tetragonal FeCo₂Sn (space group No. 123) by DFT (PBEsol) => MAE density (easy axis if positive) -0.913 MJ/m³, orbital moment m_orb of the most strongly magnetic element 0.076 Bohr magnetons, Hill-averaged Poisson ratio 0.333, isotropic aggregate VP 5.250 km s⁻¹, polycrystalline shear wave velocity 2.627 km s⁻¹, Debye temperature from elastic constants 374.2 K
cubic TaIrCo₄ (space group No. 216) by DFT-LDA (remark: doubtful) => MAE density (easy axis if positive) 0.000 MJ/m³, orbital moment m_orb of the most strongly magnetic element 0.039 Bohr magnetons, Hill-averaged Poisson ratio 0.301, isotropic aggregate VP 5.630 km s⁻¹, polycrystalline shear wave velocity 3.004 km s⁻¹, Debye temperature from elastic constants 443.0 K
tetragonal CoRuAl (space group No. 107) by DFT (PBEsol) => MAE density (easy axis if positive) 2.747 MJ/m³, orbital moment m_orb of the most strongly magnetic element 0.032 Bohr magnetons, Hill-averaged Poisson ratio 0.289, isotropic aggregate VP 6.511 km s⁻¹, polycrystalline shear wave velocity 3.549 km s⁻¹, Debye temperature from elastic constants 509.8 K
tetragonal ScPd₂Co (space group No. 123) by DFT (PBEsol) => MAE density (easy axis if positive) -0.005 MJ/m³, orbital moment m_orb of the most strongly magnetic element 0.132 Bohr magnetons, Hill-averaged Poisson ratio 0.311, isotropic aggregate VP 5.319 km s⁻¹, polycrystalline shear wave velocity 2.785 km s⁻¹, Debye temperature from elastic constants 380.8 K
NbRu2Fe (space group P4/mmm) by rVV10 => MAE density (easy axis if positive) -0.946 MJ/m³, orbital moment m_orb of the most strongly magnetic element 0.081 Bohr magnetons, Hill-averaged Poisson ratio 0.323, isotropic aggregate VP 5.841 km s⁻¹, polycrystalline shear wave velocity 2.988 km s⁻¹, Debye temperature from elastic constants 404.2 K
FeRh2Ga (space group P4/mmm) by DFT (PBEsol) => MAE density (easy axis if positive) 0.168 MJ/m³, orbital moment m_orb of the most strongly magnetic element 0.047 Bohr magnetons, Hill-averaged Poisson ratio 0.352
tetragonal Ti₂FeIr (space group No. 123) by DFT (PBEsol) => MAE density (easy axis if positive) 0.678 MJ/m³, orbital moment m_orb of the most strongly magnetic element 0.018 Bohr magnetons, Hill-averaged Poisson ratio 0.327, isotropic aggregate VP 5.614 km s⁻¹, polycrystalline shear wave velocity 2.845 km s⁻¹, Debye temperature from elastic constants 398.2 K
tetragonal MnCuGa₂ (space group No. 123) by DFT (PBEsol) => MAE density (easy axis if positive) 0.988 MJ/m³, orbital moment m_orb of the most strongly magnetic element 0.017 Bohr magnetons, Hill-averaged Poisson ratio 0.331, isotropic aggregate VP 4.954 km s⁻¹, polycrystalline shear wave velocity 2.492 km s⁻¹, Debye temperature from elastic constants 354.6 K
tetragonal FeCoAl (space group No. 107) by DFT (PBEsol) => MAE density (easy axis if positive) 1.375 MJ/m³, orbital moment m_orb of the most strongly magnetic element 0.045 Bohr magnetons, Hill-averaged Poisson ratio 0.281, isotropic aggregate VP 6.383 km s⁻¹, polycrystalline shear wave velocity 3.525 km s⁻¹, Debye temperature from elastic constants 519.7 K
tetragonal TiFe₂Ga (space group No. 123) by rVV10 => MAE density (easy axis if positive) -0.034 MJ/m³, orbital moment m_orb of the most strongly magnetic element 0.025 Bohr magnetons, Hill-averaged Poisson ratio 0.289, isotropic aggregate VP 6.282 km s⁻¹, polycrystalline shear wave velocity 3.419 km s⁻¹, Debye temperature from elastic constants 488.4 K
tetragonal HfFe₂In (space group No. 123) by DFT-LDA => MAE density (easy axis if positive) 0.370 MJ/m³, orbital moment m_orb of the most strongly magnetic element 0.030 Bohr magnetons, Hill-averaged Poisson ratio 0.303, isotropic aggregate VP 5.042 km s⁻¹, polycrystalline shear wave velocity 2.679 km s⁻¹, Debye temperature from elastic constants 368.6 K
tetragonal FeCo₂Ga (space group No. 123) by DFT (PBEsol) => MAE density (easy axis if positive) -0.791 MJ/m³, orbital moment m_orb of the most strongly magnetic element 0.057 Bohr magnetons, Hill-averaged Poisson ratio 0.318, isotropic aggregate VP 6.004 km s⁻¹, polycrystalline shear wave velocity 3.102 km s⁻¹, Debye temperature from elastic constants 461.9 K
tetragonal CoNi₂Ge (space group No. 123) by DFT-LDA => MAE density (easy axis if positive) 0.423 MJ/m³, orbital moment m_orb of the most strongly magnetic element 0.026 Bohr magnetons, Hill-averaged Poisson ratio 0.300, isotropic aggregate VP 6.337 km s⁻¹, polycrystalline shear wave velocity 3.389 km s⁻¹, Debye temperature from elastic constants 513.8 K
FeNiCu2 (space group I-4m2) by DFT-LDA => MAE density (easy axis if positive) -0.662 MJ/m³, orbital moment m_orb of the most strongly magnetic element 0.074 Bohr magnetons, Hill-averaged Poisson ratio 0.337, isotropic aggregate VP 5.778 km s⁻¹, polycrystalline shear wave velocity 2.866 km s⁻¹, Debye temperature from elastic constants 435.1 K
MnPtGa2 (space group P4/mmm) by DFT (PBEsol) (remark: not the ground state) => MAE density (easy axis if positive) 2.488 MJ/m³, orbital moment m_orb of the most strongly magnetic element 0.024 Bohr magnetons, Hill-averaged Poisson ratio 0.357, isotropic aggregate VP 4.331 km s⁻¹, polycrystalline shear wave velocity 2.041 km s⁻¹, Debye temperature from elastic constants 285.7 K
FeCoIn (space group I4mm) by DFT-LDA => MAE density (easy axis if positive) -0.506 MJ/m³, orbital moment m_orb of the most strongly magnetic element 0.069 Bohr magnetons, Hill-averaged Poisson ratio 0.339, isotropic aggregate VP 4.986 km s⁻¹, polycrystalline shear wave velocity 2.458 km s⁻¹, Debye temperature from elastic constants 347.4 K
Rh2CoGe (space group I4/mmm) by DFT-LDA => MAE density (easy axis if positive) -2.090 MJ/m³, orbital moment m_orb of the most strongly magnetic element 0.108 Bohr magnetons, Hill-averaged Poisson ratio 0.337, isotropic aggregate VP 5.778 km s⁻¹, polycrystalline shear wave velocity 2.865 km s⁻¹, Debye temperature from elastic constants 412.5 K
FeCo2Ni (space group I-4m2) by DFT-LDA => MAE density (easy axis if positive) 0.598 MJ/m³, orbital moment m_orb of the most strongly magnetic element 0.054 Bohr magnetons, Hill-averaged Poisson ratio 0.293, isotropic aggregate VP 6.528 km s⁻¹, polycrystalline shear wave velocity 3.534 km s⁻¹, Debye temperature from elastic constants 541.5 K
orthorhombic Co₅Pt₄Ni (space group No. 47) by DFT-LDA => MAE density (easy axis if positive) -0.483 MJ/m³, orbital moment m_orb of the most strongly magnetic element 0.065 Bohr magnetons, Hill-averaged Poisson ratio 0.291, isotropic aggregate VP 5.365 km s⁻¹, polycrystalline shear wave velocity 2.912 km s⁻¹, Debye temperature from elastic constants 421.2 K
tetragonal CoNi₂Li (space group No. 123) by DFT (PBEsol) => MAE density (easy axis if positive) -0.277 MJ/m³, orbital moment m_orb of the most strongly magnetic element 0.073 Bohr magnetons, Hill-averaged Poisson ratio 0.257, isotropic aggregate VP 5.314 km s⁻¹, polycrystalline shear wave velocity 3.040 km s⁻¹, Debye temperature from elastic constants 453.7 K
tetragonal MnFe₂Al (space group No. 123) by DFT-LDA => MAE density (easy axis if positive) -0.312 MJ/m³, orbital moment m_orb of the most strongly magnetic element 0.015 Bohr magnetons, Hill-averaged Poisson ratio 0.368